Calculated properties

DFT (LDA) run on ordered Al0.5InGa0.5O3 in R3 finished: calculated direct band gap = 2.039 eV